First-principles data

orthorhombic ordered Mg0.75Cd0.25O (Pmn21), point defect V(Cd)^{0}, Cd-rich by r²SCAN -> unrelaxed formation energy E_f 6.28 eV, net moment change 2 Bohr magnetons
Ca3SeS2 (P-3m1), La on Ca's site, site 2d at 1/3 2/3 0.33, in the growth that favours it most by r²SCAN with HSE06 band edges -> defect formation energy with E_F halfway between the VBM and CBM -0.68 eV
orthorhombic ordered Ba1.5Ca0.5Sn (Ibam), (010) facet, terminated by Ba over Sn by r²SCAN -> isotropic part of the surface stress tensor (positive for tension) 0.6 N/m
tetragonal magnesium orthotitanate, (100) facet, terminated by half a plane of O over Mg3TiO4, 2 O and 2 Ti, from the bulk band edges by r²SCAN -> EA 3.29 eV
cubic AgK2O9Sb3 (Pn-3), point defect V(O), Wyck. 12f, x/a = 0.61, y/b = 0.25, z/c = 0.25 by DD-RSH-CAM (remark: further charges may be stable) -> (1+/2+) defect level above the top of the valence band 3.18 eV, (1+/2+) defect level below the bottom of the conduction band 1.72 eV, (0/1+) defect level above the top of the valence band 3.37 eV, donor ionization energy (0/1+) 1.53 eV
orthorhombic barium digermanide, point defect Al(Ge), Wyckoff position 4c at (0.42, 0.25, 0.59), growth conditions giving the defect its lowest formation energy by r²SCAN with HSE06 band edges -> defect formation energy with E_F halfway between the VBM and CBM 0.88 eV
beta-gallium(III) oxide, Zr(Ga)-Zr(Ga) complex by PBE0 -> binding energy of the complex for Zr(Ga)^{1+} + Zr(Ga)^{1+} → (Zr(Ga)-Zr(Ga))^{2+} (positive = bound) -0.26 eV
FeGa3 (P42/mnm), Sn on Ga's site, site 8j at 0.34 0.34 0.26, in the growth that favours it most by r²SCAN with HSE06 band edges -> formation energy E_f of the defect with charge +1 for a Fermi level at the top of the valence band -0.05 eV, formation energy E_f of the defect with charge 0 for a Fermi level at the top of the valence band 0.61 eV, formation energy E_f of the defect with charge -1 for a Fermi level at the top of the valence band 1.95 eV
trigonal GeMgO6Te (P-31c), point defect V(Te), μ_i fixed by the host's decomposition phases by r²SCAN with HSE06 band edges (remark: further charges may be stable) -> defect formation energy with E_F halfway between the VBM and CBM 10.19 eV
tetragonal Ba2F2O2Zn (I4/mmm), (001) facet, terminated by F over Ba, from the bulk band edges by HSE -> IP 2.94 eV
monoclinic Cu2SSiTe3Zn (Cm), (11-1) facet, terminated by Cu over Te and, on the other side, terminated by Te over Si by r²SCAN -> mean surface excess energy per unit area 0.45 J/m2, mean direction-averaged surface stress (tensile positive) 0.3 N/m
zircon-type erbium orthophosphate by r²SCAN (remark: 4f levels left out) -> hull distance 0.0 meV atom⁻¹, density 6.24 g/cm³
tetragonal ThNI (thorium nitride iodide) (P4/nmm), point defect C(N), growth conditions giving the lowest defect formation energy by r²SCAN+rVV10 with HSE06 band edges (remark: further charges may be stable) -> formation energy E_f of the defect with charge +3 for a Fermi level at the top of the valence band -2.87 eV, formation energy E_f of the defect with charge +2 for a Fermi level at the top of the valence band -1.27 eV, formation energy E_f of the defect with charge +1 for a Fermi level at the top of the valence band 0.82 eV, formation energy E_f of the defect with charge 0 for a Fermi level at the top of the valence band 1.56 eV, formation energy E_f of the defect with charge -1 for a Fermi level at the top of the valence band 2.84 eV
stannite Ag2CdS4Sn, point defect Sn(Cd) by r²SCAN+rVV10 with HSE06 band edges (remark: further charges may be stable) -> E_ZPL (electron capture, initial charge +2) 0.68 eV, d_FC (electron capture, initial charge state +2) 0.41 eV, ⟨ħω⟩ (e⁻ capture, initial q = +2) 26 meV, lower bound on the HR factor for electron capture at charge +2 15.6, classical ΔE_b for nonradiative electron capture at charge +2 0.04 eV
orthorhombic C6H7N3O3 (P212121), point defect V(H), 4a (0.05, 0.38, 0.37) by HSE -> (0/1+) defect level above the top of the valence band 1.55 eV, donor ionization energy (0/1+) 3.66 eV, acceptor ionization energy (1-/0) 3.36 eV, (1-/0) defect level below the bottom of the conduction band 1.85 eV
monoclinic BiRuSe (P21/c), point defect O(Se), growth conditions giving the lowest defect formation energy by r²SCAN with HSE06 band edges (remark: further charges may be stable) -> defect formation energy with E_F halfway between the VBM and CBM 2.20 eV
Y4GeO8 (Pnma), (010) surface, ending in half a plane of O over half a plane of Y, half a plane of Y, half a plane of O and O, from the bulk band edges by HSE -> EA 0.64 eV
tetragonal Cu2MgSnSe4 (copper magnesium tin selenide) (I-4), point defect H(i) by HSE -> (0/1+) defect level above the top of the valence band 0.96 eV, donor ionization energy (0/1+) 0.01 eV
tetragonal AgLa5Zn4 (P4/mmm), (001) facet, terminated by La over Zn, La and Zn by r²SCAN -> work function 2.93 eV
Sm2O2(CN2) (P-3m1), Mg on Sm's site by r²SCAN with HSE06 band edges (remark: further charges may be stable) -> PL band width W(300 K) for electron capture by the 0 state 0.54 eV
tetragonal Ba3CrO5 (I4/mcm), (100) facet, terminated by Ba over 2 O, from the bulk band edges by HSE (remark: The ionisation energy lies outside the usual range, so it may be wrong) -> IP 2.35 eV
Be2Ge2AsP3 (C2) by r²SCAN -> hull distance 4 meV atom⁻¹, atomization energy per atom 3.86 eV atom⁻¹, density 3.81 g/cm³
Ga1.5Sc0.5O3 (C2/m), random alloy by r²SCAN -> mixing enthalpy ΔH_mix 39.2 meV atom⁻¹, solid-solution interaction parameter W 0.523 eV per shared site, density 5.25 g/cm³, volume in excess of the Vegard's law prediction 1.7 %
cubic cadmium sulphide (F-43m), point defect Y(Cd) by DD-RSH-CAM (remark: further charges may be stable) -> (0/1+) defect level above the top of the valence band 2.66 eV, donor ionization energy (0/1+) 0.03 eV
BaGe2O5 (Cmce), interstitial H by r²SCAN with HSE06 band edges (remark: further charges may be stable) -> (1-/1+) defect level above the top of the valence band 3.88 eV, (1-/1+) defect level below the bottom of the conduction band 0.03 eV
rhombohedral BaZrO3 (BZO) (R-3c), point defect F(O), growth conditions giving the lowest defect formation energy by r²SCAN with HSE06 band edges (remark: further charges may be stable) -> formation energy E_f of the defect with charge +1 for a Fermi level at the top of the valence band -3.69 eV, formation energy E_f of the defect with charge 0 for a Fermi level at the top of the valence band 1.00 eV
monoclinic Bi2In2Sn (C2/m), (31-1) facet, terminated by Bi2In2Sn over Bi2In2Sn by r²SCAN+rVV10 -> work function 4.02 eV
tetragonal InPPd5 (P4/mmm), (001) facet, terminated by 2 Pd over P and, on the other side, terminated by PdIn over 2 Pd by r²SCAN -> mean surface excess energy per unit area 1.43 J/m2, mean direction-averaged surface stress (tensile positive) 2.1 N/m
Na3As (P63/mmc), interstitial Na, in the growth that favours it most by r²SCAN with HSE06 band edges -> formation energy E_f of the defect with charge +1 for a Fermi level at the top of the valence band -0.50 eV, formation energy E_f of the defect with charge 0 for a Fermi level at the top of the valence band 0.23 eV
orthorhombic lutetium molybdate, point defect Ce(Lu) by r²SCAN with HSE06 band edges -> (0/1+) defect level above the top of the valence band 3.17 eV, donor ionization energy (0/1+) 2.31 eV
tetragonal N5TaY4 (I4) by r²SCAN -> first-neighbor distance r(Ta–N) 2.00 Å, first-neighbor distance r(Y–N) 2.37 Å
tetragonal AgCdCuSiTe4 (I-4), point defect V(Si) by r²SCAN+rVV10 with HSE06 band edges -> unpaired electron number in the q = +2 state 0.00, unpaired electron number in the q = 0 state 0.00, unpaired electron number in the q = -1 state 1, unpaired electron number in the q = -2 state 2